[r2SCAN+DMFT at 600 K with a fixed double counting, paramagnetic] Mn₂GeC (space group P6₃/mmc), double counting: fixed, bands: r2scan, kelvin: 600: paramagnet's gap by DMFT = 0.0 eV, lasting local moment by DMFT = 1.30 μB, instantaneous local moment by DMFT = 2.29 μB